We ran PBE on BP (space group R-3m) and found that its Hill shear modulus is 158.0 GPa, its Young's modulus E in the Hill approximation is 356.4 GPa, its stiffness matrix element C11 is 393.2 GPa, its stiffness matrix element C12 is 60.12 GPa and its stiffness matrix element C13 is 33.44 GPa. Experimentally, BP (F-43m) has a shear modulus of 136 GPa and a Young's modulus of 324 GPa.
When trigonal Se (-0.8% biaxial strain in the (0001) plane) is calculated with PET-MAD-S 1.6+D3(BJ) (machine-learned potential) (remark: doubtful: it relaxed to a cell whose proportions differ from the given one's by over 8%), the lowest zone-centre optic mode frequency (negative when imaginary) is 96.43 cm^-1.
When a 2D sheet of Ga₄Te₂SeS (-2% uniaxial strain along a shortest lattice vector) is calculated with PBEsol (remark: doubtful), the ionization energy is 5.3 eV.
When Sr2FeI6 (space group Fm-3m) (at 2 GPa) is calculated with LDA, the unit-cell edge length a is 10.26 Å, the theoretical density is 6.103 g cm⁻³, the ⟨dNN⟩ is 2.760 Å, the min. I–1NN distance is 2.512 Å, the maximum distance from I to its first-shell neighbors is 2.512 Å and the relative change in volume ΔV/V0 is -4.928 %.
When monoclinic scandium indium gallium nitride Sc₃InGa₂N₆ (space group #8) (+1.5% biaxial strain in the (001) plane) is calculated with r2SCAN+rVV10 (remark: doubtful), the reciprocal of the direction-averaged inverse hole effective mass is 1.045 m₀.
We ran rigid-ion Morse (force field) on orthorhombic ordered Sn₀.₂₅Ge₀.₇₅O₂ (space group #47) and found that its V/N is 10 Å^3/atom.
When rhombohedral scandium oxide Sc₂O₃ (space group #160) is calculated with PBEsol, the calculated smallest direct gap is 3.596 eV. Experiment gives Sc2O3 (Ia-3) a band gap of 5.9 eV (single crystal).
When trigonal Ga₄TeSeS₂ (space group #156) (-3.6% biaxial strain in the (0001) plane, other dimensions held) is calculated with r2SCAN+D3(BJ), the calculated smallest direct gap is 0.810 eV.
We ran PBE on orthorhombic InAlPSb (space group #25) and found that its shear sound speed (polycrystalline) is 2.574 km s⁻¹ and its Debye temperature (elastic) is 281.0 K.
We ran PBE on β-Sc and found that its stiffness matrix element C44 is 32.01 GPa and its Poisson's ratio (Hill) is 0.408. Experiment gives Sc (hcp, α, P63/mmc) a Poisson's ratio of 0.279 (298 K).
When matlockite-type SrFCl (-1.5% uniaxial strain along [100]) is calculated with LDA, the calculated smallest direct gap is 5.552 eV.
When tetragonal manganese gold gallium carbide Mn₆AuGaC₂ (space group #123) is calculated with SevenNet-l3i5 (machine-learned potential), the incompressibility is 172 GPa.
We ran r2SCAN+rVV10 on hexagonal AlB₂N₃ (space group #193) (remark: doubtful: it includes the strain energy of another functional's geometry) and found that its E_form is -1.2 eV per atom.
When WSnS4 (space group Cmmm) (at 3 GPa) is calculated with PBEsol, the unit-cell edge length a is 7.873 Å, the lattice constant b is 7.974 Å, the c is 3.868 Å, the theoretical density is 5.892 g cm⁻³ and the ⟨dNN⟩ is 2.383 Å.
When monoclinic strontium terbium manganese oxide SrTbMn₄O₇ (space group #9) is calculated with PBE+U, the unit-cell edge length a is 6.382 Å, the lattice constant b is 11.19 Å, the c is 10.46 Å and the angle β between the conventional lattice vectors a and c is 91.30 deg.
We ran PBEsol on tetragonal barium cadmium bismuth fluoride BaCdBiF (space group #129) and found that its calculated smallest direct gap is 0.159 eV.